Computed values

* aqueous-phase scission of the hafnium–oxygen bond in Hf(OH)$_3$-OHf(OH)$_3$ (a molecular model for HfO$_2$) by the OH⁻ ion, 4 additional explicit water molecules, 1 M etchant, hydrolysis: LC-ωPBE-D3(BJ)/SMD//B3LYP-D4 (remark: this method missed its lab check; the change with temperature is unreliable; the metal has fewer neighbors than in many solids, so may react far more easily than its film; the metal may hold too few waters; ωB97M-V's barriers on metals are below measured ones; forms with a further bridge, which can be much lower, were left out) log10 of the Eyring rate per bond in s⁻¹ (80 °C, 1 mol/L of etchant) 4.1
* SiH$_4$ adsorbate on CoSi$_2$(111) (Si termination) precovered with diisopropyl-diazabutadiene at 0.7 nm⁻², 1.49 nm² cell, iPr-dad: 1,4-diisopropyl-1,4-diazabutadiene: rev-vdW-DF2 net Bader charge on the adsorbate -0.03 e, work function change on adsorption 0.05 eV, highest harmonic wavenumber of the adsorbate 2171 cm-1
* Ir(111) (clean), band of the Si-H stretch of SiH bonded to three Ir (one mode per cell) at the reacting site after the step SiH2Cl* → SiH2* + Cl* (earlier: SiH2Cl2 dissociates at its bond to Cl), 1.0 nm² surface cell: PBEsol (remark: not checked against measurements; one H had left the Si atom beforehand, which the equation doesn't show; the product may have lower forms) infrared intensity (per cell, field normal to the surface) 20 km/mol
* 4H-SiC, boron–phosphorus defect pair (B$_{C}$–P$_{C}$), 4H polytype, charge +1, spin 1/2, on the quasi-cubic site of C and the quasi-cubic site of C, about C1 symmetry, nucleus: Si with 3 C at 1.88 to 1.89 Å and 1 B at 1.94 Å, 1.94 Å from the atom with the most spin, mean of 2 alike: DD-PBE0 on HSE06 geometries (remark: the isotropic part lacks core polarization) isotropic ²⁹Si hyperfine coupling a 16.0 MHz, axial ²⁹Si hyperfine coupling b (A∥ = a + 2b) 0.37 MHz
* gas-phase dissociative ionization e⁻ + SnMe3Et → SnMe2Et + CH3⁺ + 2 e⁻: CCSD(T)//ωB97X-D3(BJ) (remark: not checked against measurements) thermochemical threshold energy at 0 K 12.81 eV
* cubic Si (Fd-3m), He interstitial at the 90° Shockley partial dislocation, Burgers vector 1/6⟨112⟩, line along ⟨110⟩, glide plane (111), core structure: glide set, with the double-period reconstruction, one defect per 15.4 Å of line: HSE06 on r2SCAN geometries (remark: not checked against measurements) most stable charge state (at the core, Fermi level at mid-gap) 0.00 e, most stable charge state (in the bulk, Fermi level at mid-gap) 0.00 e
* alpha-Al$_2$O$_3$ (R-3c), chlorine–yttrium defect pair (Cl$_{O}$–Y$_{Al}$), charge 0, spin 1/2, about C1 symmetry, nucleus: O with 3 Al at 1.79 to 1.90 Å and 1 Y at 2.09 Å, 2.09 Å from the atom with the most spin: DD-PBE0 on HSE06 geometries (remark: this charge is never the stable one) isotropic ¹⁷O hyperfine coupling a 0.77 MHz, axial ¹⁷O hyperfine coupling b (A∥ = a + 2b) -4.42 MHz, quadrupole coupling eQVzz/h of ¹⁷O 3.30 MHz, net spin on the atom (in its Voronoi cell) 0.052 electrons
* amorphous mixed oxide of indium, gallium and zinc in the atomic proportions 1:3:6, O atom (bonded to 2 In and 1 Zn; to 3 In and 1 Zn without the defect; 3.63 Å from the defect) at interstitial H (charge -1; as a hydroxyl; nearest metals Zn at 2.5 Å, Zn at 2.6 Å, In at 2.7 Å, In at 2.8 Å and In at 3.1 Å): LAK on r2SCAN geometries (remark: such values missed their lab check; a learned potential made the glass; metals trap two of the electrons, and in HSE06 such forms are almost never as stable as charge +1) quadrupole coupling C_Q of ¹⁷O -3.65 MHz